Computed values

- gas-phase reaction Al(dmap)Cl2 → Al(CH3)Cl2 + CH3N(CH3)CH2CHO, dmap: 1-dimethylamino-2-propoxide: RPBE//PBE0-D3(BJ) (remark: not checked against measurements) reaction enthalpy Δ_rH at T = 298 K 205.0 kJ/mol